SiMe3Cl adsorbed on α-cristobalite SiO2(101) with 4.9 F per nm², coverage 0.61 per nm², intact / ωB97M-V//r2SCAN+rVV10 (remark: not checked against measurements) / adsorption energy (negative if bound) -0.47 eV
intermediate in the aqueous cleavage of the Ge-F bond of [GeF5-F]²⁻ by acid hydrolysis with H3O⁺, 3 further explicit waters, etchant at 1 mol/L, dissociative path; at this point: with the bond broken and nothing in its place / ωB97M-V/SMD//B3LYP-D4 / IAO-derived charge of the germanium center 1.98 e / intrinsic atomic orbital (IAO) charge of the departing fluorine -0.59 e
amorphous In-Ga-Zn-O (In:Ga:Zn = 2:2:1), In atom (bonded to 6 O; 3.72 Å from the defect) at interstitial H (charge -1; as H on metal; nearest metals Ga at 1.8 Å, In at 1.9 Å, Ga at 2.8 Å, In at 3.1 Å and In at 3.3 Å) / LAK on r2SCAN geometries (remark: such values missed their lab check, which had only other elements; a learned potential made the glass; usually not the lowest form at this charge) / indium-115 quadrupolar coupling C_Q -182 MHz
amorphous In-Ga-Zn-O (In:Ga:Zn = 1:2:1), Ga atom (bonded to 4 O; 3.63 Å from the defect) at an O vacancy (charge 0; the missing O was bonded to 1 In, 2 Ga and 1 Zn; nearest metals In at 1.4 Å, Ga at 1.8 Å, Zn at 2.5 Å, Ga at 2.5 Å and Ga at 3.5 Å) / LAK on r2SCAN geometries (remark: such values missed their lab check; a learned potential made the glass; the sign means little, as η is near 1) / ⁷¹Ga quadrupolar coupling constant C_Q 10.4 MHz
uncovered (111) face of aluminum, F atom (in F5W; bonded to W; one of 3 alike) of reacted WF6 (split into F5W (on Al) and F (on Al)), coverage 0.91 per nm² / r2SCAN+rVV10 (remark: other products may be lower) / bonded F–W distance 1.85 Å / height h above the top non-H atom of the adsorbate-free slab 3.1 Å
amorphous In-Ga-Zn-O (In:Ga:Zn = 2:1:2), In atom (bonded to 6 O; 3.39 Å from the defect) at an O vacancy (charge 0; the missing O was bonded to 1 In, 1 Ga and 1 Zn; nearest metals Zn at 1.7 Å, In at 1.8 Å, Ga at 2.4 Å, Zn at 2.9 Å and In at 3.2 Å) / r2SCAN meta-GGA (remark: such values missed their lab check, which had only other elements; a learned potential made the glass) / indium-115 quadrupolar coupling C_Q -191 MHz / asymmetry ηQ of the quadrupole coupling tensor 0.74
gas-phase reaction ZnCl2 + CH3OH → Zn(CH3O)Cl + HCl / ωB97M-V//ωB97X-D3(BJ) / ΔH_rxn at 298 K 94.3 kJ/mol / molar Gibbs energy change on reaction at 100 °C and a pressure of 1 bar 92.8 kJ/mol / molar Gibbs energy change on reaction at 200 °C and a pressure of 1 bar 92.6 kJ/mol / molar Gibbs energy change on reaction at 300 °C and a pressure of 1 bar 92.3 kJ/mol / molar Gibbs energy change on reaction at 400 °C and a pressure of 1 bar 92.0 kJ/mol
clean (110) facet of W, SiH3(NSi2H6) adsorbed, 1.13 nm² cell / RPBE//r2SCAN+rVV10 (remark: not checked against measurements) / molecular ΔE_ads (negative for binding) -4.45 eV